Computed values

Compound & Space group & Theory & Remark & Result \\
\hline
FeSbSe & #14 & r²SCAN+rVV10 & - & theoretical band gap 0.72 eV \\
CoMgLi$_{2}$N$_{2}$ & #160 & SevenNet-l3i5 (machine-learned potential) & not the ground state & shear modulus (Hill average) 61.78 GPa; Young's modulus (Hill average) 152.6 GPa; elastic constant C11 179.3 GPa; elastic constant C12 64.83 GPa; elastic constant C13 61.39 GPa; elastic constant C33 138.1 GPa \\